According to LAK on r2SCAN geometries, an O atom (bonded to 1 Ga and 3 Zn; 3.25 Å from the defect) at an O vacancy holding one H (charge -1; as H on metal; the missing O was bonded to 4 Zn; nearest metals Zn at 1.7 Å, Zn at 2.0 Å, Zn at 2.3 Å, Zn at 2.7 Å and Zn at 3.3 Å) in amorphous Ga-Zn mixed oxide with a molar Ga-to-Zn ratio of 1:2 (remark: such values missed their lab check; a learned potential made the glass; it may ionize in a larger cell; metals trap two of the electrons, and in HSE06 such forms are almost never as stable as charge +1; includes a lasting rearrangement of the glass) has a ¹⁷O quadrupole coupling C_Q (eQV_zz/h) of -3.21 MHz.
According to DFT-r2SCAN, an O atom (bonded to 4 Ga; to 3 Ga without the defect; 3.81 Å from the defect) at an O vacancy holding two H (charge 0; as two H on metals; the missing O was bonded to 3 Ga; nearest metals Ga at 2.0 Å, Ga at 2.1 Å, Ga at 2.5 Å, Ga at 3.4 Å and In at 3.5 Å) in amorphous In-Ga mixed oxide with a molar In-to-Ga ratio of 1:5 (remark: such values missed their lab check; a learned potential made the glass) has a ¹⁷O quadrupole coupling C_Q (eQV_zz/h) of 2.88 MHz and a quadrupolar asymmetry parameter ηQ of 0.36.